Computed values

| Crystal | Space group | Case | Method | Remark | Result | lab value |
|---|---|---|---|---|---|---|
| Ir3Sn4 | - | (10-11) film, about 7 Å thick, with Ge for the outermost Sn | PBEsol | - | mean NN distance 2.579 angstrom; vertical distance between the top and bottom atoms 4.741 angstrom; nearest-neighbour distance from a substitution site to the rest of the slab 2.498 angstrom | - |
| MgMnP | P4/nmm | (100) surface, 9.3 Å film | LDA | - | magnetization M 0.82 μB/atom | - |
| Sr3CaGe2S8 | C2 | - | LMBJ | - | effective mass of electrons 0.61 m₀ | - |
| wurtzite-stannite Cu2MnSiSe4 | - | - | r2SCAN | - | highest spin moment of any atom 4.407 μ_B | - |
| Nb3MoN4 | P-6m2 | neutral N vacancy (next to 6 Nb), 32-atom cell | r2SCAN | - | mean density of states in a window of roughly ±0.4 eV centred on EF 0.423 states/eV per atom | - |
| Pd | R-3m | (0001) surface, 20.4 Å film | WC | doubtful: it includes the strain energy of another functional's geometry | surface energy σ 1.62 J/m^2 | Pd (fcc, Fm-3m): mean surface energy = 2.1 J/m² |
| HfTiN | C2/m | (001) surface, 14.5 Å film | r2SCAN | - | mean density of states in a window of roughly ±0.2 eV centred on EF 0.748 states/eV per atom | - |
| CoCrAs2 | Pmn2_1, no. 31 | - | PBEsol | - | mean density of states in a window of roughly ±0.4 eV centred on EF 0.643 states/eV per atom; spin polarization near the Fermi level -31.41 %; highest spin moment of any atom 1.897 μ_B | - |
| In4GaP4As | I-4m2 | - | BEEF-vdW | - | calculated widest DOS gap near the Fermi level EF 0.495 eV; calculated energy of the lowest unoccupied state relative to the highest occupied state 0.495 eV | - |
| CrMo5Ge2 | P-4m2, no. 115 | - | r2SCAN | - | mass density 9.642 g/cc; mean NN distance 2.496 angstrom; unit-cell parameter a 4.911 angstrom; unit-cell parameter c 4.835 angstrom; avg. distance from Cr to its 14 NNs 2.837 angstrom; avg. distance from Mo to its 14 NNs 2.839 angstrom | - |
| ordered Ge0.25Si0.75 | P3m1, no. 156 | Si-site B (BSi) (site 3 of 6), 1 out of 24 | HSE06 | doubtful: the k-mesh, or the interpolation on it, may be too coarse | calculated widest DOS gap near the Fermi level EF 0.772 eV | - |
| La8As5S3 | R-3m, no. 166 | - | r2SCAN+D3(BJ)-ATM | - | formation energy from the elements -2.14 eV/atom | - |